Relaxed structures from a DFT study of C on O's site next to a vacancy of O in Al2O3 (R-3c)

They can include metastable forms and reference structures, such as a clean host or a free molecule. Learned potentials proposed many of the starting structures, and made any amorphous part.

A periodic cell (Al76CO112, charge +2), relaxed in HSE06:
189
Lattice="4.7596 10.9917 -4.3321 7.1393 -9.6178 -4.3321 -11.8989 -1.374 -4.3321" pbc="T T T"
Al 0.014 -0.008 -11.108
Al 0.029 -2.766 -10.619
Al -2.364 1.373 -10.591
Al 2.395 1.377 -10.595
O -0.93 -4.104 -9.751
O 1.671 -2.869 -9.76
O -0.668 -1.273 -9.808
O 1.493 -0.007 -9.761
O 6.226 0.002 -9.759
O -0.702 1.255 -9.771
O -3.12 -5.353 -9.743
O -3.115 -2.805 -9.707
O 4.046 -1.272 -9.749
O -3.299 0.021 -9.66
O 4.043 1.262 -9.743
O -3.131 2.809 -9.693
O 1.66 2.859 -9.748
O -0.936 4.098 -9.748
O -3.126 5.348 -9.736
Al -2.256 -1.348 -8.971
Al -4.82 2.866 -9
Al -4.768 -5.485 -8.9
Al -0.033 -5.481 -8.89
Al 2.413 -1.392 -8.915
Al 7.136 -1.372 -8.91
Al 0.019 2.736 -8.923
Al 4.766 2.751 -8.909
Al -2.392 6.845 -8.898
Al -4.835 -0.057 -8.455
Al 0.106 -0.007 -8.473
Al -4.765 -8.235 -8.414
Al -2.401 -4.114 -8.422
Al 2.38 -4.12 -8.417
Al 4.77 0.007 -8.426
Al 9.517 -0.002 -8.442
Al -2.365 4.093 -8.422
Al 2.383 4.118 -8.421
Al -4.754 8.234 -8.432
O -1.502 -0.172 -7.67
O -3.837 -9.618 -7.593
O -6.422 -8.356 -7.574
O -1.665 -8.35 -7.574
O -4.036 -6.744 -7.575
O 0.711 -6.744 -7.569
O -6.221 -5.49 -7.576
O -1.47 -5.48 -7.575
O 3.307 -5.51 -7.6
O -4.045 -4.198 -7.569
O 0.73 -4.233 -7.583
O 5.49 -4.228 -7.586
O -6.416 -2.637 -7.584
O -1.653 -2.629 -7.594
O 3.128 -2.646 -7.59
O 7.879 -2.623 -7.574
O 0.96 -1.392 -7.598
O 5.695 -1.362 -7.579
O 10.447 -1.377 -7.597
O -6.431 -0.116 -7.569
O 3.125 -0.114 -7.581
O 7.881 -0.102 -7.568
O 0.749 1.486 -7.58
O 5.503 1.494 -7.559
O 10.237 1.481 -7.581
O -6.13 2.689 -7.582
O -1.448 2.708 -7.595
O 8.063 2.747 -7.567
O 3.313 2.751 -7.573
O -4.017 3.87 -7.558
O 0.725 4.003 -7.582
O 5.502 4.008 -7.562
O -6.396 5.581 -7.585
O -1.657 5.578 -7.576
O 3.101 5.607 -7.581
O -3.841 6.836 -7.591
O 0.917 6.868 -7.577
O -6.401 8.118 -7.61
O -1.663 8.105 -7.564
O -4.03 9.724 -7.586
O -3.867 -1.211 -7.386
Al -2.171 1.272 -6.782
Al 7.153 1.373 -6.758
Al 4.745 5.509 -6.755
Al -7.139 -6.862 -6.748
Al -2.383 -6.861 -6.733
Al 2.37 -6.872 -6.747
Al -4.821 -2.786 -6.656
Al 0.038 -2.757 -6.75
Al 4.77 -2.743 -6.745
Al 9.53 -2.739 -6.741
Al -7.167 1.372 -6.72
Al 2.399 1.368 -6.738
Al -4.752 5.482 -6.736
Al -0.001 5.49 -6.737
Al -2.382 9.61 -6.742
C -3.711 0.125 -6.374
Al 2.375 -9.621 -6.304
Al -4.761 -5.514 -6.251
Al -2.291 -1.452 -6.288
Al -7.194 -1.392 -6.251
Al 2.39 -1.373 -6.267
Al 7.146 -1.375 -6.258
Al 4.757 2.75 -6.254
Al 0.036 2.759 -6.261
Al -2.375 6.859 -6.257
Al 2.369 6.872 -6.256
Al 7.14 6.895 -6.287
Al -0.004 -5.494 -6.249
Al 4.761 -5.482 -6.246
Al -9.534 2.766 -6.247
Al -4.802 2.779 -6.13
O 4.021 -9.724 -5.439
O 1.658 -8.133 -5.431
O 6.4 -8.131 -5.423
O -0.921 -6.865 -5.406
O 3.837 -6.876 -5.429
O -3.114 -5.609 -5.41
O 1.654 -5.608 -5.417
O 6.408 -5.602 -5.403
O -5.494 -4.048 -5.395
O -0.735 -3.999 -5.422
O 4.03 -4.009 -5.416
O -8.085 -2.777 -5.417
O -3.309 -2.735 -5.42
O 1.458 -2.744 -5.423
O 6.216 -2.742 -5.417
O -5.593 -1.571 -5.377
O -10.253 -1.487 -5.424
O -0.718 -1.48 -5.419
O 4.031 -1.49 -5.419
O -7.893 0.113 -5.418
O 1.656 0.112 -5.417
O 6.415 0.112 -5.392
O -0.942 1.335 -5.408
O -10.451 1.383 -5.411
O -5.787 1.447 -5.369
O 3.846 1.376 -5.409
O -3.112 2.538 -5.416
O 1.656 2.634 -5.407
O -7.903 2.664 -5.414
O -0.731 4.212 -5.418
O 4.049 4.235 -5.396
O -5.506 4.253 -5.398
O -3.303 5.463 -5.437
O 1.456 5.49 -5.411
O 6.189 5.548 -5.434
O -0.727 6.745 -5.409
O 4.018 6.761 -5.419
O 1.64 8.364 -5.426
O 6.397 8.354 -5.434
O 3.825 9.628 -5.435
O 6.453 2.65 -5.343
Al -4.873 -0.018 -4.688
Al 4.753 -8.249 -4.58
Al -2.388 -4.124 -4.57
Al 2.377 -4.121 -4.586
Al -9.533 -0.003 -4.575
Al 0.018 -0.012 -4.561
Al 4.73 -0.016 -4.568
Al -2.37 4.134 -4.574
Al 2.38 4.122 -4.564
Al 4.753 8.25 -4.597
Al 2.383 -6.869 -4.1
Al -4.779 -2.756 -4.057
Al -0.007 -2.757 -4.093
Al 4.756 -2.75 -4.097
Al -7.175 1.394 -4.069
Al 2.374 1.379 -4.088
Al 0.007 5.504 -4.084
Al 4.738 5.504 -4.092
Al -2.349 1.468 -3.996
O 0.919 -4.122 -3.265
O -1.659 -2.858 -3.258
O 3.103 -2.861 -3.256
O 0.707 -1.258 -3.254
O -4.029 -1.244 -3.31
O -6.231 0 -3.265
O -1.507 0.004 -3.309
O 3.287 -0.008 -3.251
O -4.027 1.251 -3.317
O 0.712 1.264 -3.251
O 3.108 -5.392 -3.242
O -1.627 2.9 -3.235
O 3.103 2.865 -3.248
O 0.926 4.133 -3.24
O 3.115 5.385 -3.244
Al -2.397 -1.372 -2.427
Al 2.358 -1.38 -2.411
Al 0.02 2.762 -2.385
Al 0 0.006 -1.917

A periodic cell (Al76CO112, charge +1, net moment 1 μB), relaxed in HSE06:
189
Lattice="4.7596 10.9917 -4.3321 7.1393 -9.6178 -4.3321 -11.8989 -1.374 -4.3321" pbc="T T T"
Al 0.004 -0.016 -11.104
Al 0.019 -2.765 -10.612
Al -2.37 1.362 -10.59
Al 2.388 1.372 -10.598
O -3.116 -5.379 -9.751
O -0.921 -4.121 -9.757
O -3.098 -2.861 -9.768
O 1.662 -2.867 -9.757
O -0.699 -1.28 -9.801
O 4.04 -1.266 -9.755
O 1.481 -0.013 -9.765
O 6.218 0.008 -9.752
O -0.707 1.257 -9.774
O -3.307 0.007 -9.691
O 4.033 1.262 -9.743
O -3.131 2.803 -9.69
O 1.659 2.856 -9.749
O -0.935 4.101 -9.749
O -3.124 5.351 -9.736
Al -4.821 2.844 -8.989
Al -4.762 -5.498 -8.904
Al -0.023 -5.486 -8.891
Al -2.323 -1.395 -8.937
Al 2.405 -1.39 -8.915
Al 7.137 -1.371 -8.919
Al 0.019 2.735 -8.922
Al 4.757 2.75 -8.9
Al -2.383 6.852 -8.907
Al -4.804 -0.174 -8.473
Al 0.078 -0.017 -8.481
Al -4.765 -8.247 -8.42
Al -2.393 -4.128 -8.429
Al 2.374 -4.116 -8.408
Al 4.767 0.004 -8.427
Al 9.519 -0.006 -8.445
Al -2.368 4.099 -8.421
Al 2.386 4.124 -8.423
Al -4.754 8.231 -8.433
O -1.537 -0.159 -7.689
O -3.838 -9.627 -7.593
O -6.422 -8.361 -7.571
O -1.668 -8.355 -7.577
O -4.039 -6.765 -7.576
O 0.709 -6.742 -7.563
O -6.224 -5.501 -7.579
O -1.47 -5.491 -7.576
O 3.298 -5.475 -7.555
O -4.04 -4.247 -7.584
O 0.723 -4.229 -7.578
O 5.499 -4.224 -7.582
O -6.423 -2.645 -7.593
O -1.642 -2.649 -7.598
O 3.121 -2.639 -7.588
O 7.877 -2.633 -7.59
O -3.837 -1.454 -7.638
O 0.951 -1.386 -7.599
O 5.69 -1.374 -7.59
O 10.453 -1.384 -7.607
O -6.391 -0.123 -7.568
O 3.122 -0.113 -7.584
O 7.877 -0.109 -7.579
O 0.749 1.487 -7.593
O 5.497 1.494 -7.563
O 10.236 1.478 -7.584
O -6.12 2.686 -7.58
O -1.434 2.732 -7.596
O 8.059 2.745 -7.565
O 3.312 2.752 -7.572
O -4.012 3.875 -7.559
O 0.733 4.012 -7.581
O 5.499 4.009 -7.55
O -6.391 5.581 -7.583
O -1.654 5.587 -7.581
O 3.104 5.611 -7.581
O -3.84 6.838 -7.593
O 0.918 6.875 -7.586
O -6.403 8.117 -7.608
O -1.659 8.117 -7.58
O -4.031 9.722 -7.589
Al -2.099 1.288 -6.773
Al 7.149 1.368 -6.761
Al 4.746 5.511 -6.751
Al -7.138 -6.868 -6.745
Al -2.388 -6.867 -6.735
Al 2.365 -6.853 -6.725
Al -4.779 -2.777 -6.728
Al 0.006 -2.744 -6.749
Al 4.764 -2.745 -6.742
Al 9.529 -2.744 -6.744
Al -7.143 1.369 -6.722
Al 2.395 1.367 -6.743
Al -4.749 5.476 -6.727
Al 0.002 5.506 -6.742
Al -2.382 9.613 -6.743
Al 2.373 -9.605 -6.274
Al -4.763 -5.51 -6.258
Al -7.164 -1.393 -6.253
Al -2.373 -1.396 -6.298
Al 2.378 -1.375 -6.269
Al 7.146 -1.395 -6.276
Al -9.53 2.751 -6.251
Al 0.058 2.789 -6.252
Al -2.376 6.867 -6.264
Al 2.375 6.881 -6.263
Al 7.14 6.893 -6.283
Al -0.01 -5.489 -6.25
Al 4.756 -5.494 -6.241
Al 4.765 2.745 -6.245
Al -4.75 2.761 -6.098
C -3.436 0.291 -5.887
O 4.023 -9.724 -5.426
O 1.645 -8.127 -5.404
O 6.401 -8.135 -5.417
O -0.924 -6.866 -5.404
O 3.831 -6.866 -5.401
O -3.115 -5.614 -5.412
O 1.642 -5.605 -5.403
O 6.408 -5.608 -5.405
O -5.497 -4.036 -5.417
O -0.738 -4.003 -5.417
O 4.029 -4.01 -5.408
O -8.078 -2.771 -5.42
O -3.315 -2.752 -5.427
O 6.216 -2.751 -5.42
O 1.453 -2.743 -5.422
O -10.253 -1.491 -5.427
O -5.548 -1.534 -5.406
O -0.731 -1.477 -5.437
O 4.023 -1.496 -5.423
O -7.887 0.106 -5.423
O 1.657 0.116 -5.419
O 6.388 0.09 -5.439
O -10.451 1.372 -5.416
O -5.789 1.442 -5.367
O -0.872 1.396 -5.415
O 3.848 1.372 -5.408
O 1.678 2.644 -5.412
O -7.901 2.659 -5.413
O -5.497 4.249 -5.393
O -0.712 4.242 -5.413
O 4.056 4.234 -5.393
O -3.302 5.494 -5.424
O 1.468 5.499 -5.416
O 6.196 5.541 -5.429
O -0.725 6.757 -5.422
O 4.025 6.76 -5.422
O 1.644 8.365 -5.427
O 6.401 8.354 -5.432
O 3.827 9.628 -5.438
O 6.455 2.626 -5.338
O -3.094 2.703 -5.348
Al 4.752 -8.248 -4.577
Al -2.392 -4.118 -4.579
Al 2.371 -4.117 -4.583
Al -9.53 -0.009 -4.582
Al -4.856 0.008 -4.607
Al 0.001 -0.002 -4.574
Al 4.724 -0.027 -4.576
Al 2.392 4.129 -4.564
Al 4.754 8.25 -4.596
Al -2.357 4.167 -4.548
Al 2.378 -6.87 -4.088
Al 4.756 -2.759 -4.097
Al -4.77 -2.742 -4.095
Al -0.013 -2.746 -4.104
Al -7.177 1.397 -4.073
Al -2.416 1.449 -4.072
Al 2.377 1.38 -4.089
Al 0.016 5.502 -4.094
Al 4.751 5.5 -4.086
O 0.917 -4.116 -3.261
O -1.661 -2.852 -3.26
O 3.102 -2.86 -3.254
O 0.709 -1.255 -3.26
O -4.046 -1.246 -3.274
O -6.241 0.008 -3.251
O -1.501 0.02 -3.308
O 3.297 -0.003 -3.254
O 3.105 -5.39 -3.233
O -4.052 1.284 -3.24
O 0.723 1.264 -3.249
O -1.643 2.882 -3.229
O 3.118 2.861 -3.248
O 0.931 4.125 -3.248
O 3.121 5.381 -3.248
Al -2.398 -1.359 -2.435
Al 2.361 -1.373 -2.413
Al 0.003 2.754 -2.399
Al -0.006 0.008 -1.931

A periodic cell (Al76CO112, charge +2), relaxed in HSE06:
189
Lattice="4.7596 10.9917 -4.3321 7.1393 -9.6178 -4.3321 -11.8989 -1.374 -4.3321" pbc="T T T"
Al -0.001 0.023 -11.131
Al -0.006 -2.74 -10.577
Al -2.378 1.39 -10.584
Al 2.419 1.383 -10.614
O 4.062 -1.263 -9.752
O 1.522 -0.025 -9.795
O 6.238 -0.003 -9.766
O 4.053 1.261 -9.76
O -3.111 2.881 -9.763
O -3.114 5.391 -9.753
O -3.111 -5.371 -9.736
O -0.941 -4.093 -9.717
O -3.149 -2.861 -9.71
O 1.647 -2.846 -9.743
O -3.248 0.03 -9.655
O -0.718 1.235 -9.698
O 1.651 2.827 -9.737
O -0.926 4.116 -9.745
O -0.748 -1.222 -9.648
Al -4.767 -5.484 -8.899
Al -0.008 -5.496 -8.903
Al -2.44 -1.432 -8.946
Al 2.452 -1.408 -8.913
Al 7.136 -1.376 -8.911
Al 4.781 2.744 -8.923
Al -4.782 2.805 -8.938
Al -0.005 2.764 -8.902
Al -2.395 6.873 -8.907
Al 0.228 0.011 -8.556
Al -4.757 -8.227 -8.417
Al -2.387 -4.145 -8.416
Al 2.386 -4.131 -8.431
Al 4.772 0.009 -8.438
Al 9.51 0.004 -8.427
Al -4.81 0.107 -8.445
Al -2.397 4.144 -8.439
Al 2.379 4.076 -8.417
Al -4.758 8.256 -8.421
O -4.109 1.628 -7.663
O -3.835 -9.603 -7.58
O -6.401 -8.362 -7.571
O -1.642 -8.351 -7.583
O 0.736 -6.759 -7.589
O -4.025 -6.743 -7.573
O -6.21 -5.488 -7.58
O -1.455 -5.484 -7.567
O 3.312 -5.499 -7.587
O -4.027 -4.197 -7.569
O 0.739 -4.24 -7.587
O 5.49 -4.222 -7.58
O -6.403 -2.621 -7.59
O -1.651 -2.551 -7.558
O 3.114 -2.636 -7.586
O 7.868 -2.622 -7.574
O 0.929 -1.357 -7.584
O 5.686 -1.361 -7.58
O -6.429 -0.086 -7.588
O 3.112 -0.114 -7.589
O 7.875 -0.097 -7.562
O 0.703 1.443 -7.562
O 5.489 1.487 -7.595
O 10.243 1.487 -7.569
O -1.478 2.731 -7.592
O 3.3 2.728 -7.579
O 8.07 2.742 -7.577
O -6.264 2.787 -7.585
O 0.717 3.972 -7.571
O 5.489 4.005 -7.596
O -4.045 4.058 -7.585
O -6.43 5.629 -7.574
O -1.655 5.6 -7.574
O 3.109 5.576 -7.571
O -3.839 6.888 -7.579
O -6.426 8.143 -7.565
O -1.647 8.12 -7.576
O -4.017 9.739 -7.59
O 10.429 -1.349 -7.544
O -3.864 -1.159 -7.457
O 0.924 6.833 -7.544
Al 2.388 -6.878 -6.756
Al 7.121 1.384 -6.761
Al -2.359 9.62 -6.756
Al -7.14 -6.863 -6.747
Al -2.376 -6.874 -6.733
Al -4.807 -2.759 -6.693
Al 0.11 -2.772 -6.74
Al 4.768 -2.744 -6.738
Al 9.511 -2.749 -6.74
Al -7.16 1.393 -6.744
Al 2.389 1.366 -6.72
Al -2.517 1.53 -6.736
Al -4.768 5.526 -6.748
Al -0.009 5.468 -6.723
Al 4.763 5.487 -6.737
Al 2.39 -9.632 -6.309
Al 0.006 -5.512 -6.253
Al -7.156 -1.365 -6.259
Al 7.116 -1.365 -6.267
Al -9.522 2.761 -6.252
Al -4.829 2.793 -6.281
Al 4.746 2.754 -6.271
Al -2.366 6.866 -6.263
Al 7.139 6.885 -6.262
Al -4.76 -5.504 -6.247
Al 4.77 -5.481 -6.243
Al 2.412 -1.364 -6.244
C -3.144 -0.23 -6.226
Al -0.019 2.725 -6.243
Al 2.366 6.858 -6.228
Al -2.193 -1.774 -5.987
O 4.035 -9.73 -5.434
O 1.674 -8.139 -5.447
O 6.41 -8.135 -5.42
O -0.92 -6.881 -5.416
O 3.847 -6.876 -5.431
O -3.112 -5.657 -5.397
O 1.658 -5.614 -5.422
O 6.416 -5.603 -5.399
O -5.511 -4.036 -5.407
O -0.737 -4.002 -5.426
O 4.044 -4.005 -5.415
O -3.338 -2.927 -5.374
O 1.506 -2.77 -5.426
O -8.067 -2.743 -5.418
O 6.218 -2.739 -5.414
O -10.246 -1.477 -5.402
O -5.511 -1.535 -5.416
O -0.585 -1.526 -5.377
O 4.048 -1.475 -5.415
O -7.868 0.122 -5.42
O 1.658 0.109 -5.407
O 6.438 0.139 -5.4
O -0.997 1.338 -5.407
O -10.441 1.382 -5.41
O -5.692 1.385 -5.441
O 3.838 1.377 -5.416
O -7.878 2.647 -5.411
O -3.145 2.632 -5.395
O 1.632 2.619 -5.411
O 6.408 2.658 -5.448
O -0.744 4.213 -5.414
O 4.022 4.237 -5.42
O -5.505 4.258 -5.416
O -3.31 5.508 -5.414
O 1.449 5.479 -5.401
O 6.2 5.521 -5.428
O -0.727 6.745 -5.405
O 4.017 6.767 -5.407
O 1.652 8.357 -5.41
O 6.406 8.364 -5.407
O 3.834 9.623 -5.414
Al -4.72 -0.03 -4.697
Al 4.76 -8.245 -4.578
Al 2.404 -4.139 -4.575
Al -9.509 0.011 -4.579
Al 0.019 0.008 -4.551
Al 4.768 0.013 -4.569
Al 2.373 4.112 -4.569
Al -2.386 4.161 -4.568
Al 4.758 8.249 -4.569
Al -2.371 -4.229 -4.511
Al 2.385 -6.873 -4.102
Al -4.764 -2.794 -4.058
Al 0.041 -2.765 -4.057
Al 4.762 -2.74 -4.09
Al -7.119 1.365 -4.099
Al 2.383 1.374 -4.082
Al 0.005 5.501 -4.079
Al 4.732 5.517 -4.089
Al -2.311 1.471 -3.997
O 3.114 -5.386 -3.261
O -1.645 -2.872 -3.26
O -3.996 -1.279 -3.306
O -6.188 -0.009 -3.276
O -1.484 -0.012 -3.301
O -3.986 1.237 -3.325
O 3.093 2.867 -3.25
O 0.93 -4.133 -3.249
O 3.111 -2.858 -3.248
O 0.735 -1.257 -3.224
O 3.303 0.003 -3.246
O 0.717 1.263 -3.248
O -1.62 2.906 -3.226
O 0.921 4.129 -3.238
O 3.095 5.397 -3.241
Al -2.376 -1.386 -2.407
Al 2.388 -1.372 -2.398
Al 0.026 2.762 -2.382
Al 0.014 -0.002 -1.908

A periodic cell (Al76CO112), relaxed in HSE06:
189
Lattice="4.7596 10.9917 -4.3321 7.1393 -9.6178 -4.3321 -11.8989 -1.374 -4.3321" pbc="T T T"
Al -0.002 0.008 -11.131
Al -0.008 -2.748 -10.579
Al -2.379 1.375 -10.581
Al 2.412 1.385 -10.618
O -3.134 -2.923 -9.785
O 4.054 -1.26 -9.759
O 1.518 -0.028 -9.802
O 6.223 0.006 -9.752
O 4.04 1.263 -9.756
O -3.105 2.867 -9.757
O -3.108 5.384 -9.756
O -3.113 -5.399 -9.75
O -0.939 -4.106 -9.724
O 1.641 -2.843 -9.744
O -0.753 -1.231 -9.669
O -3.245 0.006 -9.678
O -0.719 1.23 -9.697
O 1.65 2.838 -9.746
O -0.922 4.112 -9.745
Al -2.475 -1.496 -8.98
Al -4.766 -5.505 -8.91
Al -0.012 -5.496 -8.9
Al 2.446 -1.407 -8.912
Al 7.141 -1.372 -8.924
Al 4.77 2.745 -8.909
Al -4.769 2.763 -8.917
Al -0.004 2.758 -8.892
Al -2.382 6.868 -8.915
Al 0.221 0.014 -8.56
Al -4.76 -8.244 -8.435
Al -2.389 -4.148 -8.423
Al 2.371 -4.128 -8.422
Al -4.732 0.023 -8.374
Al 4.775 0.008 -8.439
Al 9.515 -0.004 -8.436
Al -2.395 4.128 -8.428
Al 2.387 4.101 -8.425
Al -4.756 8.247 -8.431
O -3.844 -1.436 -7.678
O -3.836 -9.615 -7.58
O -6.4 -8.37 -7.565
O -1.649 -8.352 -7.586
O -4.031 -6.766 -7.581
O 0.719 -6.744 -7.578
O -6.216 -5.506 -7.589
O -1.466 -5.485 -7.57
O 3.292 -5.475 -7.559
O -4.03 -4.247 -7.589
O 0.717 -4.22 -7.582
O 5.491 -4.231 -7.583
O -6.417 -2.645 -7.6
O 3.105 -2.632 -7.585
O 7.861 -2.64 -7.596
O -1.655 -2.535 -7.576
O 5.679 -1.378 -7.592
O 10.436 -1.364 -7.554
O 0.923 -1.349 -7.591
O -6.399 -0.11 -7.578
O 3.117 -0.115 -7.594
O 7.874 -0.11 -7.57
O 0.74 1.459 -7.599
O 5.488 1.486 -7.587
O 10.246 1.478 -7.567
O -4.064 1.58 -7.632
O -1.462 2.737 -7.585
O 3.308 2.738 -7.585
O 8.068 2.734 -7.563
O -6.246 2.772 -7.584
O 0.731 3.995 -7.578
O 5.49 4.007 -7.58
O -4.053 4.055 -7.604
O -6.424 5.62 -7.575
O -1.656 5.601 -7.581
O 3.112 5.594 -7.581
O -3.84 6.882 -7.583
O 0.924 6.852 -7.572
O -6.419 8.133 -7.568
O -1.652 8.121 -7.588
O -4.02 9.735 -7.595
Al -4.778 -2.758 -6.754
Al 9.506 -2.765 -6.754
Al -2.359 9.622 -6.759
Al -7.141 -6.874 -6.742
Al -2.384 -6.874 -6.737
Al 2.377 -6.868 -6.735
Al 4.758 -2.756 -6.74
Al 0.02 -2.738 -6.733
Al -7.144 1.382 -6.738
Al 2.4 1.368 -6.725
Al 7.122 1.37 -6.732
Al -4.761 5.517 -6.741
Al -0.004 5.496 -6.737
Al 4.764 5.493 -6.74
Al -2.482 1.558 -6.603
Al 2.387 -9.612 -6.305
Al -4.762 -5.506 -6.257
Al 0.002 -5.497 -6.253
Al 4.757 -5.508 -6.256
Al -7.146 -1.379 -6.262
Al 7.109 -1.385 -6.286
Al -9.528 2.738 -6.259
Al 4.766 2.749 -6.258
Al -4.807 2.786 -6.262
Al -2.372 6.871 -6.269
Al 2.377 6.869 -6.253
Al 7.14 6.872 -6.261
Al 2.393 -1.369 -6.246
Al 0.033 2.774 -6.239
Al -2.399 -1.496 -6.084
C -3.015 0.122 -5.518
O 4.035 -9.735 -5.411
O 1.652 -8.134 -5.409
O 6.415 -8.135 -5.401
O -0.924 -6.876 -5.416
O 3.839 -6.867 -5.392
O -3.112 -5.64 -5.409
O 1.648 -5.611 -5.411
O 6.409 -5.614 -5.417
O -5.505 -4.039 -5.424
O -0.734 -4.014 -5.422
O 4.036 -4.013 -5.416
O -3.332 -2.866 -5.412
O -8.069 -2.754 -5.423
O 1.485 -2.762 -5.429
O 6.214 -2.756 -5.424
O -10.246 -1.491 -5.405
O -5.517 -1.538 -5.428
O -0.654 -1.517 -5.426
O 4.04 -1.486 -5.423
O -7.874 0.112 -5.427
O 1.667 0.113 -5.415
O 6.42 0.115 -5.437
O -10.445 1.37 -5.414
O -5.733 1.416 -5.422
O 3.853 1.37 -5.416
O -0.808 1.463 -5.39
O 1.689 2.643 -5.428
O 6.42 2.631 -5.425
O -7.893 2.65 -5.409
O -3.158 2.794 -5.429
O 4.036 4.236 -5.419
O -5.514 4.265 -5.415
O -0.723 4.257 -5.417
O -3.313 5.533 -5.405
O 1.464 5.491 -5.416
O 6.21 5.504 -5.424
O -0.725 6.762 -5.424
O 4.027 6.76 -5.413
O 1.66 8.349 -5.406
O 6.41 8.352 -5.409
O 3.843 9.608 -5.397
Al -4.718 0 -4.696
Al 4.758 -8.25 -4.577
Al -2.374 -4.17 -4.553
Al 2.387 -4.133 -4.576
Al -9.512 0.002 -4.589
Al -0.014 0.023 -4.583
Al 4.781 0.001 -4.576
Al 2.39 4.122 -4.573
Al -2.38 4.154 -4.557
Al 4.76 8.241 -4.57
Al 2.382 -6.881 -4.089
Al -4.761 -2.757 -4.091
Al 4.757 -2.755 -4.097
Al 0.017 -2.746 -4.089
Al -2.389 1.313 -4.084
Al -7.125 1.373 -4.096
Al 2.387 1.371 -4.086
Al 0.004 5.493 -4.099
Al 4.753 5.506 -4.095
O 3.108 -5.389 -3.25
O 0.924 -4.125 -3.253
O -1.647 -2.866 -3.257
O 3.111 -2.866 -3.251
O -6.215 -0.004 -3.27
O 3.312 -0.002 -3.251
O 3.111 2.863 -3.251
O 0.922 4.116 -3.254
O 3.104 5.388 -3.253
O -4.036 -1.293 -3.227
O 0.75 -1.271 -3.247
O -1.4 -0.004 -3.193
O -4.04 1.282 -3.212
O 0.756 1.261 -3.232
O -1.665 2.856 -3.247
Al -2.378 -1.372 -2.421
Al 2.385 -1.378 -2.412
Al -0.009 2.737 -2.421
Al 0.009 -0.008 -1.923
